Calculated properties

Crystal  Symmetry  System  Theory  Remark  Result
Mn/Ta(100) (single adatom)  -  -  r2SCAN+rVV10  this method missed its lab check on barriers; functionals disagree on its spin  E_d (hopping, easiest direction) 1.099 eV
Si₃N₄(0001) (β phase, NH₂: 6.0 nm⁻², NH: 6.0 nm⁻²)  -  C atom (in a molecule with no bond to the surface; bonded to 3 H and C; one of 3 alike) of intact adsorbed tBuCOOH, coverage 0.67 per nm²  HSE06 ΔSCF on r2SCAN+rVV10 geometries  not checked against measurements  core-level C 1s binding-energy shift (relative to C bonded to 3 H and C in gaseous tBuCOOH, a mean over 3 such atoms) -1.75 eV
the reaction Rh(EtCp)(cod)* → Rh(cyclo[CCH2CH2CHCHCH2CH2CH])(EtCp)* + H* on Rh(211) precovered with 1.1 (EtCp) per nm²  -  1.78 nm² cell, cod: 1,5-cyclooctadiene  harmonic transition-state theory on rev-vdW-DF2  this method missed its lab check on clean surfaces' barriers; DFT didn't follow the whole path; may be too fast, as any rise to the separated fragments isn't counted  log10 of the unblocked reaction probability per gas-surface encounter at 300 °C (no blocking by the layer) 0.0
silicon  -  defect pair of substitutional carbon and substitutional carbon, net spin 1 μB at charge -1 and 0 μB at charge -2  DD-r2SCAN + one-dimensional multiphonon theory with HSE06 coupling  the pair isn't bound at some charges; such values missed their lab check badly, and real capture can be far faster  σ_n (direct multiphonon, 300 K, q = -1) 1.2e-16 cm²
O₂(ads) → 2 O(ads) on the Ru(101̄5) surface with a preadsorbed Me-amd coverage of 2.4 nm⁻²  -  1.69 nm² cell, Me-amd: N,N'-dimethylacetamidinate  harmonic transition-state theory on rev-vdW-DF2  this method missed its lab check on clean surfaces' barriers; any barrier to entering the layer is left out  log10 of the unblocked reaction probability per gas-surface encounter at 300 °C (no blocking by the layer) 0.0
(1̄11) surface of monoclinic HfO₂, hydroxylated with 2.3 terminal and 2.3 bridging OH plus 2.3 H₂O per nm²  -  reaction O-H* + SiCl4 → O-SiCl3* + HCl (first ligand exchange), 1.31 nm² cell  r2SCAN+rVV10  not checked against measurements  ΔE_rxn (separated reactants → separated products, best site found) -0.84 eV
Nb3 cluster adsorbed on clean alpha-Al₂O₃(0001)  -  lowest form found, unreacted with the surface  rev-vdW-DF2  the same calculation in r2SCAN+rVV10 missed its lab check; a much lower form may have been missed; the heaped form may be barely stable, or a saddle  binding energy per atom relative to isolated adatoms (positive = bound) 1.57 eV; dissociation energy for loss of one atom as an isolated adatom 2.96 eV; energy per metal atom referenced to the bulk phase of the metal 2.32 eV
slab model of the antipolar orthorhombic Pbca ZrO₂ (001) surface (free-standing, 6 cation layers)  -  indexed on a 10.1 × 5.3 × 5.1 Å cell, bare, doped with 2 N for O and 1 O vacancy per 53 Å² cell, dopants in the second cation layer  one-shot HSE06 on r2SCAN+rVV10 orbitals and geometries  not checked against measurements; includes a lasting rearrangement of the host; includes a move of the O vacancy to the surface  reaction energy for N doping by NH₃ with H₂O given off 2.344 eV per N
amorphous Ga-Zn oxide (Ga:Zn = 1:1)  -  O atom (of a hydroxyl; neighbours Ga at 1.88 Å (which has 5 O), Zn at 2.02 Å (4 O); H at 0.994 Å; 0.99 Å from the defect) at interstitial H (charge +1; as a hydroxyl; nearest metals Zn at 2.2 Å, Ga at 2.3 Å, Zn at 2.4 Å, Zn at 2.6 Å and Ga at 2.6 Å), 1 eV broadening, energy scale calibrated to ZnO's measured peak  r2SCAN with half a core hole  not checked against measurements; a learned potential made the glass  O K-edge XANES peak cross-section (only peak) 1.48 Mb
amorphous Ga-Zn oxide (Ga:Zn = 2:1)  -  Ga atom (bonded to 4 O; 3.14 Å from the defect) at interstitial H (charge +1; as a hydroxyl; nearest metals Ga at 2.3 Å, Ga at 2.6 Å, Ga at 2.7 Å, Ga at 3.1 Å and Ga at 3.3 Å)  LAK on r2SCAN geometries  such values missed their lab check; a learned potential made the glass; includes a lasting rearrangement of the glass  ⁷¹Ga quadrupole coupling constant (C_Q) 16.8 MHz
SiO2 on relaxed Si0.75Ge0.25(001)  -  Ge dangling bond (backed by two Si and one Ge) (charge 0; spin moment 1 μB; 1.4 Å into the Si0.75Ge0.25 from the interface; nearest its centre are Ge at 0.0 Å, Si at 2.4 Å and Si at 2.4 Å) in a stack  PBEsol on HSE06 geometries  atoms' shifts narrowly missed their lab check; one small model of the interface; the alloy is an ordered stand-in  initial-state contribution to the defect-induced O 1s binding-energy shift of an atom 3.4 Å from the defect's center 0.00 eV; initial-state contribution to the defect-induced Si 2p binding-energy shift of an atom 3.4 Å from the defect's center 0.05 eV; initial-state contribution to the defect-induced Si 2p binding-energy shift of an atom 3.5 Å from the defect's center 0.07 eV; initial-state contribution to the defect-induced O 1s binding-energy shift of an atom 3.6 Å from the defect's center -0.01 eV; initial-state contribution to the defect-induced Si 2p binding-energy shift of an atom 3.7 Å from the defect's center 0.00 eV; initial-state contribution to the defect-induced Si 2p binding-energy shift of an atom 3.8 Å from the defect's center 0.01 eV
grain-boundary Cr in bcc Mo, S3 (111)[11̄0] symmetric tilt boundary  -  one solute atom per 0.69 nm²  DFT-r2SCAN  only its sign was checked against measurements  solute-induced change in the work of separation per solute atom in the Rice-Wang model, lowest-energy site on either fracture surface (negative = embrittling) 0.12 eV; change in the Griffith work of interfacial separation due to the solute (most stable site on either fracture surface) 0.03 J m-2
cubic Os-Al compound OsAl  Pm3̄m, #221  aluminum-site molybdenum, rich limits set by the pure elements or spontaneous vacancies, ignoring other compounds  DFT-r2SCAN  not checked against measurements  solution energy of Mo under Os-rich conditions, relative to bulk Mo -0.49 eV; solution energy of Mo under Al-rich conditions, relative to bulk Mo 0.39 eV
amorphous 4:1:1 indium-gallium-zinc oxide  -  In atom (bonded to 5 O; 3.09 Å from the defect) at interstitial H (charge +1; as a hydroxyl; nearest metals In at 2.6 Å, In at 2.7 Å, In at 2.7 Å, In at 3.0 Å and In at 3.1 Å)  LAK on r2SCAN geometries  such values missed their lab check, which had only other elements; a learned potential made the glass  indium-115 quadrupolar coupling C_Q 346 MHz
thermal ALD Ni₂Al₃ film deposited on the Al-terminated Ni₂Al₃(101̄1) substrate by dosing NiCl₂ before Al(CH₃CH(CH₂)CH₃)3 in each cycle  -  doses: 10 Pa for 2 s then 100 Pa for 10 s, with 5 s purges  a mean-field microkinetic model on optB88-vdW//rev-vdW-DF2 (worse than guessing on published processes)  this model missed its lab check; growth may be false or begin too cold, as the functionals may put it too far downhill; growth from the precursor alone may be false; no growth of Ni2Al3; the co-reactant alone keeps depositing its own metal  net Al atom uptake per ALD cycle at 100 °C 0.00 atoms/nm²; net Ni atom uptake per ALD cycle at 100 °C 0.00 atoms/nm²
GaN(101̄0) with NH₂ and H coadsorbed on all surface Ga and N sites, respectively (one per site)  -  reaction N-H* + GaCl3 → N-GaCl2* + HCl (first ligand exchange), 0.99 nm² cell  r2SCAN+rVV10  -  Δμ_z per cell (z outward, surface after the step minus surface before, any gaseous product removed) -0.75 e Å
Ta2C  P-3m1  Ga on C's site  optB86b-vdW on r2SCAN geometries  not checked against measurements  solution energy of Ga relative to bulk Ga and diamond 5.57 eV
hydroxylated anatase TiO₂(001) surface (4.7 terminal OH/nm²)  -  C atom (in C7H18NSi, which has no bond to the surface; bonded to 3 H and Si; C-Si 1.86 Å) of reacted trimethyl(pyrrolidino)silane (turned into C7H18NSi (with H from the slab, with no bond to the surface)), coverage 0.78 per nm²  r2SCAN+rVV10  the real surface's full reconstruction is left out; other products may be lower  C–H bond length 1.09 angstrom; Δz above the uppermost heavy atom of the adsorbate-free surface 5.0 angstrom
hydroxylated MgO(111) with 13.1 bridging OH per nm²  -  etch step *Mg + *OH + HCl(g) + H2O(g) → *Mg-Cl + H2O(g) + H2O(g) (HCl turning OH into H2O, with H2O as the proton's relay), 0.91 nm² cell  r2SCAN+rVV10  -  slab valence band maximum (VBM) including surface states, relative to vacuum, before reaction -3.82 eV; vacuum-referenced lowest unoccupied eigenvalue of the slab prior to the step -0.60 eV; E_HOMO − E_vac of the slab (after the step, any gaseous product desorbed) -4.76 eV; E_LUMO of the reacted slab (E_vac = 0, any gas product removed) -1.48 eV
amorphous SiO2 with 4.1 OH per nm²  -  band of the O-H stretch of hydrogen-bonded OH bonded to Si (one mode per cell) at the reacting site before the step O-H* + O-HfI3* → (O)2HfI2* + HI (earlier: HfI4 binds at O-H and loses I as HI), 1.5 nm² cell  DFT-PBEsol  not checked against measurements; one small patch, and a learned potential made the glass  absolute IR intensity A per cell (E-field perpendicular to the surface) 47 km/mol
amorphous ternary oxide containing indium and gallium in a mole ratio of 1 to 5  -  O atom (bonded to 1 In and 3 Ga at 1.87 to 2.60 Å), defect-free, quenched sample 6  LAK on r2SCAN geometries  such values missed their lab check; a learned potential made the glass  ¹⁷O quadrupole coupling constant (C_Q) 5.08 MHz
4H-SiC  P63mc  O on C's site next to Sc on Si's site, 4H polytype, charge 0, spin 1/2, on the hexagonal site of C and the quasi-cubic site of Si, about C1 symmetry  DFT-HSE06  -  total spin population on the C atoms 0.20 electrons; total spin population on the O atoms 0.10 electrons; total spin population on the Sc atoms 0.10 electrons; total spin population on the Si atoms 0.60 electrons
Ga dangling bond with two Sb and one O back-bond near the Al₂O₃/Ga-terminated GaSb(001) interface  -  0.2 Å into the GaSb from interface 1, the upper cation-terminated (001) face of GaSb against Al2O3, total charge 0, reaction: Ga• + HF → Ga-F + H  LC-ωPBE  one path at one site in one model; the released atom ends up bonded, not free; an end point may not be fully relaxed; the climb out of an intermediate well exceeds this barrier; more than one step, with one saddle converged; the products have a lower arrangement; not checked against measurements  backward barrier 1.30 eV
the reaction CH3Cl* → CH3* + Cl* on Al/Ru-terminated RuAl(110)  -  -  harmonic transition-state theory on rev-vdW-DF2  this method missed its lab check on barriers  log10 of the forward rate coefficient in s⁻¹ at 200 °C 6.3; log10 of the forward rate coefficient in s⁻¹ at 300 °C 7.7; log10 of the forward rate coefficient in s⁻¹ at 400 °C 8.6; log10 of the backward rate constant in site⁻¹ s⁻¹ at 300 °C and unit coverages -3.6; reactive sticking coefficient at 300 °C (log10) -1.8